According to r2SCAN, Na₂Zn₂O₃ (P2₁/c) has a Zn 3d electron count per atom (filled states) of 9.9, a zinc 3d band centre (filled states only, valence band top at zero) of -4.82 eV, an O 2p electron count per atom (filled states) of 5.4 and an oxygen 2p band centre (filled states only, valence band top at zero) of -2.34 eV.
According to r2SCAN, Ba₂Pd₃Zn₅ (Ibam) has a Ba 5p electron count per atom (filled states) of 6.0, a Ba 5p-band center vs. EF (occupied states) of -13.57 eV, a Pd 4d electron count per atom (filled states) of 9.7, a Pd 4d-band center vs. EF (occupied states) of -2.94 eV, a Zn 3d electron count per atom (filled states) of 10 and a Zn 3d-band center vs. EF (occupied states) of -7.37 eV.
At the r2SCAN level, TaO(PO₄) (Pnma) shows a Ta 5d electron count per atom (filled states) of 2.3, a tantalum 5d band centre (filled states only, valence band top at zero) of -4.27 eV, a P 3p electron count per atom (filled states) of 1.0, a phosphorus 3p band centre (filled states only, valence band top at zero) of -5.51 eV, an O 2p electron count per atom (filled states) of 5.0 and an oxygen 2p band centre (filled states only, valence band top at zero) of -2.99 eV.
According to r2SCAN, TiIr3Ga2 (P4/mmm) has a Ga 4p electron count per atom (filled states) of 2.2 and a Ga 4p-band center vs. EF (occupied states) of -5.22 eV.
At the r²SCAN+rVV10 level, CsAgTeS3 (P21/c) shows a Te 5p electron count per atom (filled states) of 3.1, a S 3p electron count per atom (filled states) of 4.8 and a sulfur 3p band centre (filled states only, valence band top at zero) of -2.13 eV.
According to r²SCAN+rVV10, Cs3AgHg2Cl8 (P-3m1) has a Cl 3p electron count per atom (filled states) of 5.7 and a chlorine 3p band centre (filled states only, valence band top at zero) of -2.10 eV.
According to r2SCAN, Nb₃Fe₈In (P3m1) has a Nb 4d electron count per atom (filled states) of 4.4, a Nb 4d-band center vs. EF (occupied states) of -2.42 eV, a Fe 3d electron count per atom (filled states) of 6.7, a Fe 3d-band center vs. EF (occupied states) of -2.58 eV, an In 5s electron count per atom (filled states) of 1.2 and an In 5s-band center vs. EF (occupied states) of -6.81 eV.
According to r2SCAN, BaNiZrS₃ (Cmcm) has a Ba 5p electron count per atom (filled states) of 6.0, a Ba 5p-band center vs. EF (occupied states) of -13.88 eV, a Ni 3d electron count per atom (filled states) of 8.9, a Ni 3d-band center vs. EF (occupied states) of -1.63 eV, a Zr 4d electron count per atom (filled states) of 2.9 and a S 3p electron count per atom (filled states) of 4.9.
At the r2SCAN level, AgAlO₂ (I4̄2d) shows an Ag 4d electron count per atom (filled states) of 9.9, a silver 4d band centre (filled states only, valence band top at zero) of -1.73 eV, an Al 3p electron count per atom (filled states) of 0.8, an aluminum 3p band centre (filled states only, valence band top at zero) of -4.23 eV, an O 2p electron count per atom (filled states) of 5.2 and an oxygen 2p band centre (filled states only, valence band top at zero) of -3.28 eV.
At the r2SCAN level, Y₄RhS₃ (Cmmm) shows an Y 4d electron count per atom (filled states) of 2.0, a Rh 4d electron count per atom (filled states) of 8.5, a Rh 4d-band center vs. EF (occupied states) of -2.57 eV, a S 3p electron count per atom (filled states) of 4.7 and a S 3p-band center vs. EF (occupied states) of -5.07 eV.
At the r2SCAN level, Th₂Ni₁₇ (P6₃/mmc) shows a Th 6d electron count per atom (filled states) of 3.1, a Th 6d-band center vs. EF (occupied states) of -3.25 eV, a Th 5f electron count per atom (filled states) of 0.7, a Th 5f-band center vs. EF (occupied states) of -2.04 eV, a Ni 3d electron count per atom (filled states) of 8.8 and a Ni 3d-band center vs. EF (occupied states) of -2.12 eV.
At the r²SCAN+rVV10 level, KAgZnS₂ (Cmme) shows a K 3p electron count per atom (filled states) of 6.0, a potassium 3p band centre (filled states only, valence band top at zero) of -14.13 eV, an Ag 4d electron count per atom (filled states) of 9.8, a silver 4d band centre (filled states only, valence band top at zero) of -3.90 eV, a Zn 3d electron count per atom (filled states) of 10 and a zinc 3d band centre (filled states only, valence band top at zero) of -6.64 eV.